DFT results

| Crystal | Symmetry | Theory | Remark | Bulk-to-shear modulus ratio | Speed of longitudinal sound waves [km/s] | Transverse sound velocity [km/s] | Debye-averaged speed of sound [km/s] | Debye temperature θ_D [K] | Minimum lattice thermal conductivity [W/(m·K)] |
|---|---|---|---|---|---|---|---|---|---|
| C12H19NO4 | P21 | r²SCAN+rVV10 | - | 2.54 | 4.32 | 2.20 | 2.46 | 364 | 1.2 |
| FeGe4La2Mn3 | P-4m2, tetragonal | DFT-r2SCAN | metallic, and in good metals electrons carry most of the heat | 1.48 | 4.79 | 2.86 | 3.16 | 350 | 0.81 |
| Pd4Pt3 | C2/m, monoclinic | DFT-r2SCAN | metallic, and in good metals electrons carry most of the heat | 4.34 | 4.22 | 1.77 | 2.00 | 240 | 0.70 |
| MgRhAl5 | P4/mmm | DFT-r2SCAN | metallic, and in good metals electrons carry most of the heat | 2.32 | 6.47 | 3.38 | 3.78 | 440 | 1.1 |
| Cs3PuO4(OH)2·3H2O | C2/c, monoclinic | DFT-r2SCAN | - | 2.26 | 2.99 | 1.58 | 1.76 | 219 | 0.60 |
| BiPdPt | C2/m, monoclinic | DFT-r2SCAN | metallic, and in good metals electrons carry most of the heat | 3.48 | 2.97 | 1.36 | 1.53 | 167 | 0.42 |
| MgRh6W | P4/mmm, tetragonal | DFT-r2SCAN | metallic, and in good metals electrons carry most of the heat | 1.80 | 5.89 | 3.33 | 3.70 | 456 | 1.2 |
| Nd5Bi3 | P63/mcm | r²SCAN+rVV10 | metallic, and in good metals electrons carry most of the heat | 1.88 | 3.43 | 1.92 | 2.13 | 201 | 0.40 |
| CoInLa3 | P63/mmc, hexagonal | DFT-r2SCAN | metallic, and in good metals electrons carry most of the heat | 2.00 | 3.21 | 1.76 | 1.96 | 191 | 0.40 |
| Fe8GaO16Zn3 | Pm, monoclinic | r²SCAN+U | - | 2.51 | 7.28 | 3.71 | 4.16 | 562 | 1.7 |
| Ba2MoNdO6 | P-1, triclinic | r²SCAN+U | - | 3.08 | 5.46 | 2.60 | 2.92 | 348 | 0.95 |
| Br5K2Pr | Pnma, orthorhombic | r²SCAN+rVV10 | - | 1.79 | 3.01 | 1.70 | 1.89 | 178 | 0.36 |
| NiO7P2 | P-1, triclinic | r²SCAN+U | - | 1.88 | 5.18 | 2.89 | 3.22 | 409 | 1.1 |
| Au5Cu2Ga | I4/mmm, tetragonal | DFT-r2SCAN | metallic, and in good metals electrons carry most of the heat | 5.80 | 3.43 | 1.29 | 1.46 | 173 | 0.53 |
| CaInMg2 | Pmmn, orthorhombic | DFT-r2SCAN | metallic, and in good metals electrons carry most of the heat | 1.60 | 4.59 | 2.68 | 2.97 | 297 | 0.62 |
| ordered W0.5Mo0.5Se2 | P-6m2, hexagonal | r²SCAN+rVV10 | - | 1.48 | 3.47 | 2.07 | 2.29 | 248 | 0.56 |